First-principles data

r2SCAN predicts that Na₄LaSc₃Se₈ (R3̄m) has a dNN(Sc–Se) of 2.75 angstrom, a dNN(Na–Se) of 2.89 angstrom and a dNN(La–Se) of 2.93 angstrom.